Calculated properties

Formula  Space group  System  Functional  Remark  A_iso(⁴⁷Ti) [MHz]  A_dip(⁴⁷Ti) (A∥ = A_iso + 2A_dip) [MHz]  ⁴⁷Ti QCC [MHz]  Voronoi spin population of the atom [electrons]
anatase TiO2  I41/amd  F on O's site next to N on O's site, charge +1, spin 1/2, about Cs symmetry, nucleus: Ti with 4 O at 1.81 to 1.98 Å, 1 N at 2.05 Å and 1 F at 2.12 Å, 2.05 Å from the atom with the most spin  PBEsol on HSE06 geometries  this charge is never the stable one  4.08  0.56  28.7  0.015